DFT results

Ca4YO(BO3)3 (space group Cm) / DFT-r2SCAN / first moment of the normalized calcium partial phonon density of states: 226 cm-1 / first moment of the normalized yttrium partial phonon density of states: 181 cm-1 / first moment of the normalized boron partial phonon density of states: 903 cm-1 / first moment of the normalized oxygen partial phonon density of states: 461 cm-1
GdP (space group Fm-3m) / DFT-r2SCAN / mean phonon frequency: 180 cm-1 / Θ_D from the first moment of the phonon DOS: 346 K / maximum phonon gap: 43 cm-1 / zero-point energy: 33.5 meV per atom / isochoric specific heat capacity (298 K): 0.246 J g⁻¹ K⁻¹
Ni9O10 (space group P-1) / r2SCAN+U / first moment of the normalized nickel partial phonon density of states: 244 cm-1 / first moment of the normalized oxygen partial phonon density of states: 430 cm-1
orthorhombic Sr2BiVO6 (space group Cmc21) / DFT-r2SCAN / first moment of the normalized strontium partial phonon density of states: 136 cm-1 / first moment of the normalized bismuth partial phonon density of states: 113 cm-1 / first moment of the normalized vanadium partial phonon density of states: 419 cm-1 / first moment of the normalized oxygen partial phonon density of states: 396 cm-1
brookite (TiO2) / DFT-r2SCAN / first moment of the normalized titanium partial phonon density of states: 294 cm-1 / first moment of the normalized oxygen partial phonon density of states: 440 cm-1
orthorhombic TlCuZrSe3 (space group Cmcm) / DFT-r2SCAN / first moment of the normalized thallium partial phonon density of states: 38 cm-1 / first moment of the normalized copper partial phonon density of states: 124 cm-1 / first moment of the normalized zirconium partial phonon density of states: 133 cm-1 / first moment of the normalized selenium partial phonon density of states: 143 cm-1
PdF2-type CoF2 / r2SCAN+U / first moment of the normalized cobalt partial phonon density of states: 209 cm-1 / first moment of the normalized fluorine partial phonon density of states: 303 cm-1
hexagonal MgFe6Ge6 (space group P6/mmm) / DFT-r2SCAN / first moment of the normalized magnesium partial phonon density of states: 193 cm-1 / first moment of the normalized iron partial phonon density of states: 213 cm-1 / first moment of the normalized germanium partial phonon density of states: 165 cm-1
C6H8CdN10O2 (space group Fdd2) / r2SCAN+rVV10 / first moment of the normalized cadmium partial phonon density of states: 121 cm-1 / first moment of the normalized carbon partial phonon density of states: 889 cm-1 / first moment of the normalized oxygen partial phonon density of states: 490 cm-1 / first moment of the normalized nitrogen partial phonon density of states: 725 cm-1 / first moment of the normalized hydrogen partial phonon density of states: 1641 cm-1
Co3GaAl2 (space group P4/mmm) / DFT-r2SCAN / first moment of the normalized cobalt partial phonon density of states: 222 cm-1 / first moment of the normalized gallium partial phonon density of states: 199 cm-1 / first moment of the normalized aluminum partial phonon density of states: 329 cm-1
stannite Cu2ZnSnSe4 / DFT-r2SCAN / mean phonon frequency: 142 cm-1 / Θ_D from the first moment of the phonon DOS: 272 K / maximum phonon gap: 17 cm-1 / zero-point energy: 26.3 meV per atom / isochoric specific heat capacity (298 K): 0.304 J g⁻¹ K⁻¹
MnFeF5 (space group C2/c) / r2SCAN+U / first moment of the normalized manganese partial phonon density of states: 192 cm-1 / first moment of the normalized iron partial phonon density of states: 282 cm-1 / first moment of the normalized fluorine partial phonon density of states: 272 cm-1
trigonal CaHfWO6 (space group P-31c) / DFT-r2SCAN / first moment of the normalized calcium partial phonon density of states: 193 cm-1 / first moment of the normalized hafnium partial phonon density of states: 149 cm-1 / first moment of the normalized tungsten partial phonon density of states: 185 cm-1 / first moment of the normalized oxygen partial phonon density of states: 459 cm-1
Cs3RbK2Bi2 (space group P3m1) / r2SCAN+rVV10 / mean phonon frequency: 59 cm-1 / Θ_D from the first moment of the phonon DOS: 112 K / maximum phonon gap: 33 cm-1 / zero-point energy: 10.9 meV per atom / isochoric specific heat capacity (298 K): 0.202 J g⁻¹ K⁻¹
cubic Y3Al5S12 (space group Ia-3d) / DFT-r2SCAN / first moment of the normalized yttrium partial phonon density of states: 130 cm-1 / first moment of the normalized aluminum partial phonon density of states: 312 cm-1 / first moment of the normalized sulfur partial phonon density of states: 254 cm-1
orthorhombic Mg2ZnSb2 (space group Ibam) / DFT-r2SCAN / first moment of the normalized magnesium partial phonon density of states: 168 cm-1 / first moment of the normalized zinc partial phonon density of states: 120 cm-1 / first moment of the normalized antimony partial phonon density of states: 98 cm-1
monoclinic AuCrS4 (space group P2/m) / DFT-r2SCAN / mean phonon frequency: 239 cm-1 / Θ_D from the first moment of the phonon DOS: 458 K / maximum phonon gap: 93 cm-1 / zero-point energy: 44.4 meV per atom / isochoric specific heat capacity (298 K): 0.350 J g⁻¹ K⁻¹
trigonal SrMg2As2 (space group P-3m1) / r2SCAN+rVV10 / first moment of the normalized strontium partial phonon density of states: 113 cm-1 / first moment of the normalized magnesium partial phonon density of states: 240 cm-1 / first moment of the normalized arsenic partial phonon density of states: 149 cm-1
hexagonal Sr3FeN3 (space group P63/m) / DFT-r2SCAN / first moment of the normalized strontium partial phonon density of states: 126 cm-1 / first moment of the normalized iron partial phonon density of states: 302 cm-1 / first moment of the normalized nitrogen partial phonon density of states: 405 cm-1
A15 V3Au / DFT-r2SCAN / first moment of the normalized vanadium partial phonon density of states: 200 cm-1 / first moment of the normalized gold partial phonon density of states: 117 cm-1
tetragonal ZnInGaSe4 (space group I-4) / r2SCAN+rVV10 / first moment of the normalized zinc partial phonon density of states: 143 cm-1 / first moment of the normalized indium partial phonon density of states: 127 cm-1 / first moment of the normalized gallium partial phonon density of states: 177 cm-1 / first moment of the normalized selenium partial phonon density of states: 152 cm-1
monoclinic Mg2Ta2VO8 (space group C2/c) / r2SCAN+U / first moment of the normalized magnesium partial phonon density of states: 332 cm-1 / first moment of the normalized tantalum partial phonon density of states: 181 cm-1 / first moment of the normalized vanadium partial phonon density of states: 247 cm-1 / first moment of the normalized oxygen partial phonon density of states: 463 cm-1
orthorhombic Ag3SnCl8 (space group C222) / r2SCAN+rVV10 / first moment of the normalized silver partial phonon density of states: 83 cm-1 / first moment of the normalized tin partial phonon density of states: 148 cm-1 / first moment of the normalized chlorine partial phonon density of states: 165 cm-1
trigonal SrIr2O6 (space group P-31m) / DFT-r2SCAN / first moment of the normalized strontium partial phonon density of states: 124 cm-1 / first moment of the normalized iridium partial phonon density of states: 191 cm-1 / first moment of the normalized oxygen partial phonon density of states: 452 cm-1